Computed values

With HSE06-D3(BJ)//r²SCAN+rVV10, we obtain for the reaction BCl3(g) + H* → BCl2* + HCl(g) (exchange with a surface group; the two bonds swap partners) at a surface Si atom on H-terminated Si(001)-(2×1) (2.36 nm² surface cell) (remark: not checked against measurements) an energy of adsorption before reaction, with negative values for bound states of -0.36 eV, a ΔE_rxn from the separated reactants to the separated products of 0.43 eV, a product-complex energy relative to the separated reactants (products adsorbed, not yet desorbed) of 0.23 eV and a desorption energy E_des (gaseous product) of 0.20 eV.
Calculations on the reaction O-H* + SiMe3(NMe2) → O-SiMe3* + HNMe2 (first ligand exchange) on dried amorphous SiO2, with strained, exposed Si and 1.4 free OH per nm² (1.45 nm² surface cell) with rev-vdW-DF2//r²SCAN+rVV10 (remark: not checked against measurements; a more strongly bound state lies off this path; one patch of a glass that a learned potential made) yield an energy of adsorption before reaction, with negative values for bound states of -0.96 eV.